- TaRuAs [F4̄3m], +1.5% biaxial strain in the (111) plane: GGA-PBEsol E(ε) − E(0) 7.465 meV/atom, mean in-plane stress σ_∥ (positive = tensile) 4.715 GPa
- Ta₂V₃Mo [R3̄m]: revTPSS ΔH_f -0.15 eV per atom